First-principles data

Q: What does HSE06 ΔSCF on r2SCAN+rVV10 geometries give for a C atom (in C5H7O2; bonded to 3 H and C; one of 2 alike) of reacted acetylacetone (enol) (split into C5H7O2 (on C) and H (on C)) on hydrogen-free diamond(100) (2×1) symmetric-dimer surface (coverage 0.99 per nm²) (remark: not checked against measurements; other products may be lower)?
A: The core-level C 1s binding-energy shift (relative to C bonded to 3 H and C in gaseous Hacac, a mean over 2 such atoms) is -0.98 eV.